Calculated properties

We ran HSE06 on MgBa₃O (Pm3̄m) (-2% (001) biaxial strain) and found that its mean density of states in a window of roughly ±0.2 eV centred on EF is 0.695 states/eV per atom, its elastic strain energy is 0.934 meV atom⁻¹ and its half-trace of the in-plane stress tensor (compression negative) is -0.197 GPa.

When AuEuGe (P6̄m2) is calculated with LDA (VWN) (remark: doubtful), the mean density of states in a window of roughly ±0.2 eV centred on EF is 1.223 states/eV per atom.

We ran AM05 on Ti2S (P63/mmc) and found that its mean density of states in a window of roughly ±0.2 eV centred on EF is 0.700 states/eV per atom.

When MgTi5 (P-6m2) (at 10 GPa) is calculated with r2SCAN, the mean density of states in a window of roughly ±0.2 eV centred on EF is 0.816 states/eV per atom.

We ran PBEsol on Ru₃Mo (I4/mmm) and found that its mean density of states in a window of roughly ±0.2 eV centred on EF is 0.891 states/eV per atom, its mean carrier speed at the Fermi energy is 5.031 10⁵ m/s, its direction-averaged Drude plasma frequency is 7.317 eV, its in-plane Drude plasma frequency is 7.150 eV, its Drude plasma energy ħω_p along the c axis is 7.640 eV and its (ρλ)_avg over directions is 5.846 10⁻¹⁶ Ω m².

When Co₃N (tricobalt nitride) (P6₃22) is calculated with rMGGAC, the mean density of states in a window of roughly ±0.2 eV centred on EF is 0.840 states/eV per atom, the spin polarization ratio near the Fermi energy is -71.87 % and the largest single-site spin moment (m_max) is 1.391 μ_B.

When Al₃Ge (Pm3̄m) is calculated with HSE06, the mean density of states in a window of roughly ±0.2 eV centred on EF is 0.344 states/eV per atom.

When Ga₂La (Fd3̄m) is calculated with PBEsol, the mean density of states in a window of roughly ±0.2 eV centred on EF is 0.591 states/eV per atom, the direction-averaged Drude plasma frequency is 3.886 eV and the (ρλ)_avg over directions is 15.02 10⁻¹⁶ Ω m².